Sc2Te2O6ClF (space group Pm) was studied in SevenNet-l3i5+D3(BJ) (machine-learned potential), where its formation energy equals -2.19 eV per atom.
Within DFT-HSE06, Sc2Au2CuZnAl2 (space group P-4m2) is found to have a formation energy of -0.60 eV per atom.
WC-type ZrSe (space group P-6m2) was studied in DFT-r2SCAN, where its formation energy equals -1.56 eV per atom.
Within optB86b-vdW, K2Sn2PSb (space group P3m1) (remark: doubtful: it includes the strain energy of another functional's geometry) is found to have a formation energy of -0.36 eV per atom.
ScAgSSe (space group R3m) was studied in SevenNet-l3i5 (machine-learned potential), where its formation energy equals -1.18 eV per atom.
SrLu2S2H4 (space group I4/mmm) was studied in r2SCAN+D3(BJ)-ATM, where its formation energy equals -1.33 eV per atom.
GaAl3N2Sb2 (space group P-4m2) was studied in DFT-r2SCAN, where its formation energy equals -0.58 eV per atom.
Within BLYP, AgSbF6 (space group R-3) is found to have a formation energy of -1.93 eV per atom.
Zr3Cu3SiGe2 (space group P-62m) was studied in PET-OMat-S (machine-learned potential), where its formation energy equals -0.57 eV per atom.
Within SCAN+rVV10, Zr4N (space group Cmmm) is found to have a formation energy of -0.84 eV per atom.
RuCuAl6 (space group Fm-3m) was studied in PET-OMAD-S (machine-learned potential), where its formation energy equals -0.21 eV per atom.
Within DFT-PBEsol, Nb4CN2 (space group I-4m2) is found to have a formation energy of -0.97 eV per atom.
Within SCAN+rVV10, Ni5SiAs (space group P4/mmm) is found to have a formation energy of -0.39 eV per atom.
CsAlC2S6 (space group R-3) was studied in PET-OMat-S (machine-learned potential), where its formation energy equals -0.26 eV per atom.
Within DFT-HSE06, In2Al4N3As3 (space group P3m1) is found to have a formation energy of -0.43 eV per atom.
Within DFT (LDA), TaTi3CN (space group Cm) (remark: doubtful: it includes the strain energy of another functional's geometry) is found to have a formation energy of -1.05 eV per atom.